When InGaWO6 [P-31c] is calculated with r²SCAN shifted to the HSE06 gap, the ordinary-ray index of refraction at a wavelength of 589 nm is 2.29 and the refractive index along the c axis at 589 nm is 2.19. When NaTl2PuI6 [No. 146] is calculated with r²SCAN+rVV10 shifted to the HSE06 gap, the ordinary-ray index of refraction at a wavelength of 589 nm is 2.06 and the refractive index along the c axis at 589 nm is 2.01. We ran r²SCAN shifted to the HSE06 gap on Rb2PbCuF6 [I4/m] and found that its ordinary-ray index of refraction at a wavelength of 589 nm is 1.63 and its refractive index along the c axis at 589 nm is 1.57. When KHSe3 [No. 2] is calculated with r²SCAN+rVV10 shifted to the HSE06 gap, the refractive index at 589 nm in a direction 44° from the b axis is 1.93, the principal index of refraction at λ = 589 nm with vibration direction 46° from c is 2.67 and the principal index of refraction at λ = 589 nm with vibration direction 44° from c is 3.84. When KEuPO4 [Pnma] is calculated with r²SCAN shifted to the HSE06 gap, the RI at 589 nm (along a) is 1.72, the refractive index at 589 nm for light polarized along b is 1.70 and the refractive index along the c axis at 589 nm is 1.71. We ran r²SCAN shifted to the HSE06 gap on SrSnB2S6 [No. 148] and found that its ordinary-ray index of refraction at a wavelength of 589 nm is 2.99 and its refractive index along the c axis at 589 nm is 2.27. When Y(CN2)F [No. 11] is calculated with r²SCAN shifted to the HSE06 gap, the principal index of refraction at λ = 589 nm with vibration direction 22° from c is 1.75, the refractive index at 589 nm for light polarized along b is 1.81 and the n (λ = 589 nm, E at 15° to a) is 2.40. We ran r²SCAN+rVV10 shifted to the HSE06 gap on K2TiBr2Cl4 [No. 139] and found that its ordinary-ray index of refraction at a wavelength of 589 nm is 2.05 and its refractive index along the c axis at 589 nm is 2.13.